When non-crystalline 71.8SiO$_2$·28.2La$_2$O$_3$ is calculated with a learned potential, the density is 4.240 g/cm³, the number density is 67.40 atoms/nm³ and the mean coordination of the cations is 5.429.